First-principles data

K2Zn6O7 (P42/mnm)
functional: DD-r2SCANH with spin-orbit coupling
excess of the smallest direct bandgap over the fundamental bandgap at the DD-r2SCANH level: 0.00 eV

RaMnO(BO3) (Pnma)
functional: r2SCAN+U+rVV10
volumetric mass density: 6.43 g/cm3
decomposition energy (negative if stable): -22 meV per atom

BeBS2 (I-42m)
functional: r2SCAN+rVV10
E_f: -0.6 eV atom⁻¹

rubidium tetrafluoroferrate(III) (RbFeF4) (P-6m2)
functional: r2SCAN+U
E_f: -2.8 eV atom⁻¹

PtF3 (R-3)
functional: DFT-PBE
volumetric mass density: 7.19 g/cm3
decomposition energy (negative if stable): 60 meV per atom
cohesive energy: 3.36 eV atom⁻¹

Co2PtS3 (P42/mmc)
functional: r2SCAN+rVV10
volumetric mass density: 6.36 g/cm3
decomposition energy (negative if stable): 31 meV per atom
cohesive energy: 4.70 eV atom⁻¹

Na2TlAg3S3 (P21/m)
functional: hybrid DFT (HSE06)
calculated energy band gap: 2.0 eV

TlAl3Te5 (P21)
functional: r2SCAN+rVV10
E_f: -0.5 eV atom⁻¹

cobalt manganite (CoMn2O4) (Fddd)
functional: r2SCAN+U
E_f: -1.8 eV atom⁻¹

HfZrO2 (P-6)
functional: DFT (r2SCAN)
volumetric mass density: 9.89 g/cm3
decomposition energy (negative if stable): 38 meV per atom
cohesive energy: 7.28 eV atom⁻¹
density of states at the Fermi level: 0.02 per eV per atom

RbNiO2 (I-42d)
functional: DFT (r2SCAN)
E_f: -1.2 eV atom⁻¹

MgAs2O6 (P42/mnm)
functional: DFT-PBE
magnetic moment per atom: 0.0 Bohr magnetons per atom

LiTaIrGa (F-43m)
functional: DFT (r2SCAN)
E_f: -0.7 eV atom⁻¹

La2NiTiO6 (R-3)
functional: r2SCAN+U
magnetic moment per atom: 0.0 Bohr magnetons per atom

BaCdTl (P-62m)
functional: DFT (r2SCAN)
volumetric mass density: 7.62 g/cm3
decomposition energy (negative if stable): 87 meV per atom
cohesive energy: 2.10 eV atom⁻¹
density of states at the Fermi level: 0.65 per eV per atom

GdHf2TaB6 (Pm)
functional: DFT (r2SCAN)
shear modulus: 159 GPa
modulus of elasticity in tension: 374 GPa

Rb3TaS4 (Pnma)
functional: r2SCAN+rVV10
E_f: -1.5 eV atom⁻¹

TlPd2Te3 (P-3m1)
functional: DFT (r2SCAN)
volume per atom: 27 Å^3/atom

Li2HfO3 (C2/c)
functional: DFT (r2SCAN)
bulk modulus: 114 GPa

Y3Mg2TiS8 (R-3m)
functional: DFT (r2SCAN)
volumetric mass density: 3.13 g/cm3
decomposition energy (negative if stable): 47 meV per atom
cohesive energy: 5.17 eV atom⁻¹

Cr4CN3 (P-6m2)
functional: DFT-PBE
calculated energy band gap: 0.0 eV

Tl2AuInSe4 (I4/mcm)
functional: r2SCAN+rVV10
E_f: -0.4 eV atom⁻¹

(C2H3N)2(Br2) (C2/m)
functional: r2SCAN+D4
calculated smallest direct gap: 2.98 eV

LiMg2AlF8 (Cmm2)
functional: DFT (r2SCAN)
volume per atom: 10 Å^3/atom

NaMn2Ge2 (I4/mmm)
functional: DFT (r2SCAN)
magnetic moment per atom: 0.0 Bohr magnetons per atom

NaAuSc2O4 (P-3m1)
functional: DFT (r2SCAN)
volume per atom: 13 Å^3/atom

NiTcO3 (R-3), transition: Néel
functional: r2SCAN linear response
Curie-Weiss temperature from linear response: -965 K

Lu2RuC2 (Pnma)
functional: DFT (r2SCAN)
magnetic moment per atom: 0.0 Bohr magnetons per atom

Ti2NiSi6 (Cmmm)
functional: DFT (r2SCAN)
magnetic moment per atom: 0.0 Bohr magnetons per atom

AcHfTaO6 (P312)
functional: DFT (r2SCAN)
magnetic moment per atom: 0.0 Bohr magnetons per atom

Zr2Pd2Sn (P42/mnm)
functional: DFT (r2SCAN)
magnetic moment per atom: 0.0 Bohr magnetons per atom

Cs2BiTaO6 (Fm-3m)
functional: r2SCAN+rVV10
magnetic moment per atom: 0.0 Bohr magnetons per atom